DFT-PBE gives a neutral oxygen vacancy (Vac_O) (next to 1 V) in VNbMo2O10 (P4mm) (28-atom cell) a cell spin magnetic moment of 2.953 μ_B and a largest on-site spin moment of 1.127 μ_B.